First-principles data

| formula | space group | method | remark | formation energy [eV per atom] |
|---|---|---|---|---|
| TiSi3C4 | R3m, no. 160 | DFT-PBEsol | - | -0.17 |
| CoAgTe4 | P2/m, no. 10 | DFT-HSE06 | - | -0.08 |
| VNi2Al3 | P4/mmm, no. 123 | DFT-r2SCAN | - | -0.54 |
| ScLiGa2 | R-3m, no. 166 | DFT-r2SCAN | - | -0.48 |
| Cd3HgZn2Se6 | P3m1, no. 156 | r2SCAN+D3(BJ) | - | -0.66 |
| Cs3TeO4Cl | P-43m, no. 215 | DFT-HSE06 | - | -1.54 |
| HfMnAu4 | P4/mmm, no. 123 | DFT-r2SCAN | - | -0.45 |
| Ca4SrO5 | I4/m | TPSS | doubtful: it includes the strain energy of another functional's geometry | -2.95 |
| SrAlGaPo4 | I222, no. 23 | DFT-r2SCAN | - | -0.70 |
| WMo2Mn | F-43m, no. 216 | DFT-HSE06 | - | 0.58 |
| SrPtTeO6 | P312, no. 149 | DFT (LDA) | - | -1.80 |
| Ca4Ru | Pm-3m, no. 221 | SCAN | doubtful: it includes the strain energy of another functional's geometry | 0.14 |